Within HSE06, the barium manganese oxide Ba2MnO3 [P-3m1] is found to have a maximum local spin moment of 4.593 Bohr magnetons.

CrGaB2O6 [R-3] (FM configuration) was studied in r²SCAN, where its maximum local spin moment equals 2.881 Bohr magnetons.

C10H2CuF12O4 [P-1] (under 4 GPa) was studied in rVV10, where its maximum local spin moment equals 0.592 Bohr magnetons.

Within r²SCAN, Ca2V3O8 [C2/m] (+0.75% biaxial strain in the (001) plane) is found to have a maximum local spin moment of 0.864 Bohr magnetons, an E_strained − E_unstrained of 1.782 meV per atom and an average in-plane normal stress (+ tensile, − compressive) of -0.692 GPa.

Within HSE06+D3(BJ), the manganese vanadium sulfide MnV2S6 [C2/m] (remark: doubtful) is found to have a maximum local spin moment of 2.765 Bohr magnetons.

MnV2S2Se2 [C2/m] (FM configuration) was studied in HSE12s, where its maximum local spin moment equals 4.250 Bohr magnetons.

Within HSE06, Ba2FePbN6 [P4/mmm] is found to have a maximum local spin moment of 2.806 Bohr magnetons.

Within rev-vdW-DF2, the zirconium vanadium iodide ZrVI6 [P-31m] is found to have a maximum local spin moment of 2.324 Bohr magnetons.

cubic perovskite TlNiF3 [Pm-3m] (+2% biaxial strain in the (110) plane, other dimensions held) was studied in Hartree-Fock (remark: doubtful: the result may have an error that comes from the set-up or the analysis), where its maximum local spin moment equals 1.923 Bohr magnetons.

Within DD-r2SCANH, the rubidium sodium manganese oxide RbNa2MnO4 [I-4] (at the lattice parameters of RbNa2ReO4) is found to have a maximum local spin moment of 1.939 Bohr magnetons.

Within PBEsol+U, uranous-uranic oxide [Cmmm] is found to have a maximum local spin moment of 1.064 Bohr magnetons.

Within PBEsol, the strontium lanthanum ruthenium oxide Sr2LaRuO6 [P4/mmm] is found to have a maximum local spin moment of 1.899 Bohr magnetons.

the rubidium praseodymium selenide RbPrSe2 [R-3m] (under 1 GPa) was studied in HSE06, where its maximum local spin moment equals 1.985 Bohr magnetons.

Within LDA, the barium chromium sulfide BaCrS2 [P4/nmm] (UUDD spin arrangement) is found to have a maximum local spin moment of 2.849 Bohr magnetons and an energy relative to the ferromagnetically initialized state of 16.18 meV per Cr atom.

the thallium manganese chloride Tl3MnCl5 [I4/mcm] was studied in HSE06, where its maximum local spin moment equals 4.471 Bohr magnetons.

gamma-manganous sulfide was studied in r²SCAN (remark: not the ground state), where its maximum local spin moment equals 4.309 Bohr magnetons. As measured, it has an ordered moment of 5 μB (wurtzite, for Mn).